{"compound": "Sc4PdIn3", "space_group": "P4/mmm", "method": "DFT-PBEsol", "calculated band-gap energy [eV]": 0.00}